Simulation summary

| compound | space group | theory | (ρλ)_max (worst transport axis) [×10⁻¹⁶ Ω m²] |
|---|---|---|---|
| ordered Y₃PSe₀.₅S₁.₅ | C2/m, No. 12 | r²SCAN | 26.3 |